Simulation summary

With a mean-field microkinetic model on r2SCAN+rVV10//rev-vdW-DF2 (worse than guessing on published processes), we obtain for thermal ALD of Ru on Ru(10-11) from Ru(C2H5)Cp(CO)2, then O3, then H2 (doses: 10 Pa for 2 s then 100 Pa for 10 s then 100 Pa for 10 s, with 5 s purges) (remark: this model missed its lab check; the model has no sink for the precursor's carbon, so any that stays limits growth; saturation is unsure, as dense layers rebuild the surface; self-limited growth) a net Ru growth per cycle (200 °C) of 1.6 atoms/nm², a net Ru growth per cycle (300 °C) of 3.0 atoms/nm² and a net Ru growth per cycle (400 °C) of 3.0 atoms/nm².